H4MgCdO4, sheet, strained +4% along both in-plane axes by LDA -> ionization potential (IP) 4.59 eV
trigonal HfZrTi2Se8 (P3m1, #156), (0001)-plane biaxial strain: +2% by rev-vdW-DF2 -> density of states within about 0.4 eV of the Fermi energy 0.346 states/eV per atom, E_strain 6.606 meV atom⁻¹, average of the two in-plane principal stresses (tension taken as positive) 2.323 GPa
trigonal In2GaSb3 (P3m1, #156) by LDA -> average volume per atom 31.8 A^3/atom
LaYAl2O6 (I-42m), +1.6% biaxial strain in the (001) plane, other dimensions held by PBEsol -> E_strain 6.700 meV atom⁻¹, average of the two in-plane principal stresses (tension taken as positive) 6.597 GPa